First-principles data

At the PET-OMat-S (machine-learned potential) level, monoclinic MoPt2S4Te2 (C2/m) shows an arithmetic mean of the Voigt and Reuss shear moduli of 18.46 GPa, an E_Hill of 44.17 GPa, a Hill-averaged Poisson ratio of 0.196, a longitudinal sound velocity vl (polycrystalline) of 2.700 km/s, a transverse sound velocity vt of the polycrystalline aggregate of 1.660 km/s and an elastic-constant Debye temperature TD of 189.2 K.
At the MACE-MPA-0 (machine-learned potential) level, Al4BP5 (I-4m2) shows an arithmetic mean of the Voigt and Reuss shear moduli of 43.45 GPa, an E_Hill of 113.5 GPa, an elastic modulus C11 of 162.3 GPa, an elastic modulus C12 of 48.46 GPa, an elastic modulus C13 of 79.25 GPa and an elastic modulus C33 of 142.5 GPa.
According to PET-OMat-S (machine-learned potential), orthorhombic VPd5 (Cmmm) has an arithmetic mean of the Voigt and Reuss shear moduli of 71.93 GPa, an E_Hill of 189.5 GPa, a Hill-averaged Poisson ratio of 0.317, a longitudinal sound velocity vl (polycrystalline) of 4.979 km/s, a transverse sound velocity vt of the polycrystalline aggregate of 2.575 km/s and an elastic-constant Debye temperature TD of 349.0 K.
According to MACE-MPA-0 (machine-learned potential), CdZr3N (Cmcm) has an arithmetic mean of the Voigt and Reuss shear moduli of 54.29 GPa, an E_Hill of 142.8 GPa, a Hill-averaged Poisson ratio of 0.315, a longitudinal sound velocity vl (polycrystalline) of 5.272 km/s, a transverse sound velocity vt of the polycrystalline aggregate of 2.741 km/s and an elastic-constant Debye temperature TD of 346.0 K.
According to PET-MAD-S 1.6 (machine-learned potential), tetragonal BaCaSb (P4/nmm) has an arithmetic mean of the Voigt and Reuss shear moduli of 18.86 GPa, an E_Hill of 47.00 GPa, an elastic modulus C11 of 51.48 GPa, an elastic modulus C12 of 17.48 GPa, an elastic modulus C13 of 19.77 GPa and an elastic modulus C33 of 61.70 GPa.
At the PET-OMat-S (machine-learned potential) level, orthorhombic MoAgPt (Cmmm) shows an arithmetic mean of the Voigt and Reuss shear moduli of 58.97 GPa, an E_Hill of 157.6 GPa, a Hill-averaged Poisson ratio of 0.336, a longitudinal sound velocity vl (polycrystalline) of 4.183 km/s, a transverse sound velocity vt of the polycrystalline aggregate of 2.077 km/s and an elastic-constant Debye temperature TD of 274.5 K.
According to HSE06, tetragonal InGa2AlAs4 (P-42m) (remark: doubtful: the result may have an error that comes from the set-up or the analysis) has an arithmetic mean of the Voigt and Reuss shear moduli of 41.54 GPa, an E_Hill of 105.4 GPa, an elastic modulus C11 of 113.0 GPa, an elastic modulus C12 of 56.19 GPa, an elastic modulus C13 of 57.07 GPa and an elastic modulus C33 of 116.5 GPa.
According to PET-MAD-S 1.6 (machine-learned potential), BaTeCl6 (C2) has an arithmetic mean of the Voigt and Reuss shear moduli of 5.83 GPa, an E_Hill of 15.61 GPa, a Hill-averaged Poisson ratio of 0.339, a longitudinal sound velocity vl (polycrystalline) of 2.702 km/s, a transverse sound velocity vt of the polycrystalline aggregate of 1.332 km/s and an elastic-constant Debye temperature TD of 143.0 K.